When L12 TiCo<sub>3</sub> (ε<sub>biax</sub> = +1.5% in the (001) plane) is calculated with LDA (VWN), the DOS within ~0.2 eV of E<sub>F</sub> is 1.526 states/eV per atom, the average Fermi velocity is 2.232 10⁵ m/s and the maximum site-projected spin moment is 0.000 Bohr magnetons.
When Mo2Si in I4/mmm is calculated with DFT (r2SCAN), the DOS within ~0.2 eV of E<sub>F</sub> is 0.599 states/eV per atom, the average Fermi velocity is 4.454 10⁵ m/s, the directionally averaged bare plasma frequency is 5.207 eV, the unscreened plasma energy in the basal plane is 5.141 eV, the intraband plasma frequency ω<sub>p</sub> (E ∥ c) is 5.337 eV and the orientationally averaged ρλ figure of merit is 9.769 10⁻¹⁶ Ω m².
We ran HSE03 on CsCl-type rhodium aluminide (ε<sub>biax</sub> = -3% in the (110) plane) and found that its calculated band gap is 0.00 eV.
We ran DFT (r2SCAN) on MgTe in Fm-3m and found that its Hill shear modulus is 34.22 GPa, its Hill Young's modulus E<sub>H</sub> is 83.76 GPa, its elastic constant C<sub>11</sub> is 95.67 GPa, its elastic constant C<sub>12</sub> is 28.02 GPa, its elastic constant C<sub>44</sub> is 34.48 GPa and its highest zone-center phonon frequency of the computed cell is 168.2 cm^-1.
We ran DFT (r2SCAN) on Be<sub>3</sub>ZnSe<sub>4</sub> in P-43m, cubic (pressurized to 4 GPa) and found that its calculated band gap is 3.08 eV.
When Bi<sub>2</sub>Ir in Fm-3m, cubic is calculated with DFT (PBEsol), the bulk modulus B<sub>0</sub> is 113 GPa.
We ran hybrid DFT (HSE06) on SrIrGe<sub>2</sub> in R-3m, rhombohedral (ε<sub>biax</sub> = +2.25% in the (0001) plane) and found that its DOS within ~0.2 eV of E<sub>F</sub> is 0.569 states/eV per atom, its average Fermi velocity is 4.409 10⁵ m/s, its E<sub>strain</sub> is 13.88 meV/atom and its ⟨σ<sub>∥</sub>⟩ (tension positive) is 4.482 GPa.
When hexagonal close-packed aluminum (+1.6% [0001] uniaxial strain, lateral dimensions fixed) is calculated with SevenNet-0 (machine-learned potential), the frequency of the lowest Γ-point optical mode (negative values denote imaginary frequencies) is 114.5 cm^-1.
When HfP<sub>2</sub> (hafnium diphosphide) in P4/nmm, tetragonal is calculated with DFT (r2SCAN), the volume per atom is 16.4 Å³/atom.
When AlB<sub>4</sub>N<sub>4</sub>P in R3m, rhombohedral (strained +3.6% in shear between [11-20] and [1-100]) is calculated with PET-OMat-S (machine-learned potential) (remark: without LO-TO splitting), the highest phonon wavenumber at q = 0 (without LO–TO splitting) is 1147 cm^-1.
We ran hybrid DFT (HSE06) on Ga4NP2Sb in P3m1 (+1% uniaxial strain along [1-100]) and found that its DOS within ~0.2 eV of E<sub>F</sub> is 0.077 states/eV per atom, its E<sub>strain</sub> is 0.468 meV/atom and its uniaxial stress σ (positive in tension) is 0.786 GPa.
When InAlS2 in C2/c is calculated with PET-OMat-S (machine-learned potential), the frequency of the lowest Γ-point optical mode (negative values denote imaginary frequencies) is 39.08 cm^-1.
In the lab, unstrained BP (sphalerite, F-43m) shows a density of 2.97 g/cm³ (theoretical (X-ray) density). We ran DFT (r2SCAN) on wurtzite BP in P63mc (+0.8% uniaxial strain along [0001]) and found that its a-axis length is 3.187 Å, its c-axis length is 5.332 Å, its ρ<sub>calc</sub> is 2.959 g/cm^3, its mean nearest-neighbor separation is 1.959 Å, its distance from boron to the closest atom in its first coordination shell is 1.959 Å and its first-shell B bond distance (max.) is 1.993 Å.
When Y<sub>2</sub>Rh in R-3m, rhombohedral (using the La<sub>2</sub>Rh cell parameters) is calculated with AM05+SOC, the DOS within ~0.2 eV of E<sub>F</sub> is 0.870 states/eV per atom and the average Fermi velocity is 3.364 10⁵ m/s.
We ran rVV10 on BiSb<sub>3</sub>Se<sub>4</sub>Te<sub>2</sub> in Cm, monoclinic (remark: without LO-TO splitting) and found that its highest phonon wavenumber at q = 0 (without LO–TO splitting) is 171 cm^-1.
We ran PET-OMAD-S+D3(BJ) (machine-learned potential) on ZrS2 in R-3m (+0.5% biaxial strain in the (0001) plane) and found that its volume per atom is 20.7 Å³/atom.
We ran HSE06+D3(BJ) on TiF in R-3m (at 3 GPa) and found that its frequency of the lowest Γ-point optical mode (negative values denote imaginary frequencies) is 177.0 cm^-1.
We ran DFT (PBEsol) on HgCdSSe in Pmm2, orthorhombic and found that its bulk modulus B<sub>0</sub> is 56 GPa.
We ran DFT (PBEsol) on CoPt<sub>2</sub>Al<sub>4</sub> in R-3m, rhombohedral (ε<sub>biax</sub> = -1.2% in the (0001) plane) (remark: without LO-TO splitting) and found that its highest phonon wavenumber at q = 0 (without LO–TO splitting) is 356 cm^-1.
We ran DFT (LDA) on Rb<sub>2</sub>P<sub>3</sub>N<sub>3</sub> in Fmmm, orthorhombic (remark: doubtful) and found that its hole effective mass (harmonic mean over directions) is 0.539 mₑ.
We ran DFT (r2SCAN) on InGa<sub>2</sub>NSb<sub>2</sub> in Cm, monoclinic and found that its volume per atom is 23.4 Å³/atom.
When BaRhSi<sub>2</sub> in R-3m, rhombohedral is calculated with PET-OMAD-S (machine-learned potential), the volume per atom is 21.2 Å³/atom.
When CaPtTe in I4<sub>1</sub>md, tetragonal is calculated with r2SCAN+SOC, the DOS within ~0.2 eV of E<sub>F</sub> is 0.292 states/eV per atom.
When BaPbZr<sub>2</sub>O<sub>6</sub> in Imm2, orthorhombic is calculated with DFT (r2SCAN), the orientationally averaged electronic relative permittivity ε<sub>r</sub>,∞ is 4.978 and the orientationally averaged refractive index in the long-wavelength limit is 2.231.